Simulation summary

* rutile TiO2 (space group P42/mnm), W on Ti's site, charge +1, spin 1/2, about D2h symmetry, nucleus: Ti with 6 O at 1.94 to 2.00 Å, 3.6 Å from the atom with the most spin, mean of 4 alike: r2SCAN on HSE06 geometries (remark: hardly checked against measurements for such a metal; in a test radical the isotropic part was over 25% off the all-electron value) isotropic ⁴⁷Ti hyperfine coupling a -4.29 MHz, axial ⁴⁷Ti hyperfine coupling b (A∥ = a + 2b) -0.58 MHz